MS-B86bl run on InGa4P4Sb [Imm2], (100) surface, 7.9 Å film finished: electron affinity (EA) = 3.77 eV
DFT (PBEsol) run on ZrHf2Ta2Co [I-4m2] finished: formation energy from the elements = -0.01 eV atom⁻¹
DFT (r2SCAN) run on Al3Ca2Ga4Zn [C222, #21], Ga-site Sn (site 2 of 3), 1 in 12 finished: density of states within about 0.4 eV of the Fermi energy = 0.206 states/eV per atom
v2-sregTM run on Hf2Si [P-62m], (10-10) surface, 12.5 Å film finished: work function φ = 4.00 eV
LDA+U run on monoclinic MgO4W, Mg-site Ag, 1 in 4 (remark: doubtful: the moment doesn't fit the electron count, so bands are partly filled on this k-mesh) finished: net μ_spin per cell = 0.724 μB, maximum local spin moment = 0.305 μB
hybrid DFT (HSE06) run on KO3Ta [C2/c, #15] finished: computed largest energy gap near the Fermi level = 4.964 eV, computed highest occupied to lowest unoccupied eigenvalue gap = 4.964 eV; vs expt.: KO3Ta (perovskite, Pm-3m): band gap = 3.6 eV
HSEsol run on CeCu2LiP2 [P-3m1, #164] finished: density of states within about 0.2 eV of the Fermi energy = 0.035 states/eV per atom, spin polarization near the Fermi level = 7.89 %, maximum local spin moment = 0.974 μB
DFT (PBEsol) run on O6Pb2RuTa [R-3, #148] finished: net magnetic moment μ = 0.10 μ_B/atom
DFT-LDA run on CaRuCoAs2 [I-4m2], (100) surface, 7.9 Å film (remark: doubtful: it includes the strain energy of another functional's geometry) finished: E_surf = 1.54 J/m²
DFT (PBEsol) run on Ag3Al2Zn3 [C2/m, #12], neutral Al on the Ag site (14-fold site), 32-atom cell finished: density of states within about 0.4 eV of the Fermi energy = 0.237 states/eV per atom
DFT (r2SCAN) run on Ag2MgS4Sn [P-42m, #111], Ag-site Pb, 1 in 8 finished: energy of substitution = 0.65 eV
hybrid DFT (HSE06) run on C2HfTa [P4/nmm, #129], (110) slab, 6.8 Å film (remark: doubtful: it includes the strain energy of another functional's geometry) finished: E_surf = 1.68 J/m²